With r²SCAN, we obtain for a two-dimensional structure of Zr₂VWSe₈ (on the lattice of Zr2VWS8) (remark: doubtful) a largest spin moment on one atom of 1.442 μB.
With r²SCAN, we obtain for trigonal Fe$_2$SeO$_6$ (P321) a largest spin moment on one atom of 4.090 μB.
With PBE+U, we obtain for Mn4TiSnO8 (I-4m2) a largest spin moment on one atom of 4.590 μB.
With rev-vdW-DF2, we obtain for monoclinic MnSbTe$_3$ (C2/m) a largest spin moment on one atom of 2.825 μB.
In experiments on MnSeO4 (α, NiSO4 type, Cmcm), the ordered moment is 4.76 μB (for Mn, 5 K, neutron diffraction). With RPBE+U, we obtain for orthorhombic manganese(II) selenate (Cmcm) (FM) a largest spin moment on one atom of 4.687 μB.
With PBE+U, we obtain for MgZn3Fe8O16 (P-4m2) a largest spin moment on one atom of 4.290 μB.
Calculations on cubic Ni$_4$TiGeO$_8$ (F$\bar{4}$3m) with PBE yield a largest spin moment on one atom of 1.568 μB.
As measured, unstrained MnAl2O4 (spinel, Fd-3m) has an ordered moment of 3.3 μB (for Mn, neutron diffraction). Calculations on manganese(II) aluminate spinel (at the lattice parameters of MnFe$_2$O$_4$) with PBE yield a largest spin moment on one atom of 4.442 μB.
With r²SCAN, we obtain for orthorhombic Sr$_4$V$_2$AgO$_9$ (Fmm2) a largest spin moment on one atom of 0.570 μB.
Calculations on orthorhombic FeZrN$_2$Cl (F222) with vdW-DF-C09 yield a largest spin moment on one atom of 2.684 μB.
Calculations on a 2D slab of ferrous telluride with HSE06 yield a largest spin moment on one atom of 2.932 μB.
Calculations on ScNiF5 (Cmcm) with r²SCAN yield a largest spin moment on one atom of 1.790 μB.